First-principles data

We ran HSE06 on B2Ni4PdPt (Amm2) (+1.6% biaxial strain in the (001) plane) (remark: doubtful: it relaxed to a cell whose proportions differ from the given one's by over 8%) and found that its DOS within ~0.2 eV of EF is 0.334 states/eV per atom, its strain energy is 4.563 meV/atom and its average in-plane normal stress (+ tensile, − compressive) is 4.277 GPa.

When NNbV (P4/nmm) is calculated with AM05, the DOS within ~0.2 eV of EF is 0.442 states/eV per atom.

We ran TM on Pt4RhSc5 (P4/mmm) and found that its DOS within ~0.2 eV of EF is 0.553 states/eV per atom.

We ran HSEsol+SOC on BiGa2Sr2 (Cmmm) (+1% biaxial strain in the (001) plane) and found that its DOS within ~0.2 eV of EF is 0.430 states/eV per atom, its strain energy is 1.617 meV/atom and its average in-plane normal stress (+ tensile, − compressive) is 0.791 GPa.

When Cd6LaSc (P4/mmm) (+0.8% biaxial strain in the (001) plane) is calculated with r²SCAN, the DOS within ~0.2 eV of EF is 0.383 states/eV per atom, the strain energy is 0.450 meV/atom and the average in-plane normal stress (+ tensile, − compressive) is 0.376 GPa.

When BTi (Pnma) (-1.2% biaxial strain in the (010) plane) is calculated with mBEEF, the DOS within ~0.2 eV of EF is 0.458 states/eV per atom.

When YRu3Si2 (P6/mmm) (+1% biaxial strain in the (10-10) plane) is calculated with r²SCAN (remark: doubtful), the DOS within ~0.2 eV of EF is 0.883 states/eV per atom.

When Ag4CoCu3 (P3m1) (-0.75% biaxial strain in the (10-10) plane) is calculated with PBEsol, the DOS within ~0.2 eV of EF is 0.504 states/eV per atom, the degree of spin polarisation around EF is -41.75 %, the largest on-site spin moment is 1.766 μB, the strain energy is 0.932 meV/atom and the average in-plane normal stress (+ tensile, − compressive) is -1.383 GPa.

When Au3Cd (I4/mmm) is calculated with LDA, the DOS within ~0.2 eV of EF is 0.297 states/eV per atom and the average vF is 12.82 10⁵ m/s.

When Fe5NiPt4 (Pmmm) is calculated with HSEsol, the DOS within ~0.2 eV of EF is 0.405 states/eV per atom, the degree of spin polarisation around EF is -53.35 % and the largest on-site spin moment is 3.456 μB.

We ran MVS on MoNi7 (P-6m2) (+1% biaxial strain in the (0001) plane) and found that its DOS within ~0.2 eV of EF is 1.094 states/eV per atom.

We ran WC on Ir2CuZn5 (I4/mmm) and found that its DOS within ~0.2 eV of EF is 0.385 states/eV per atom.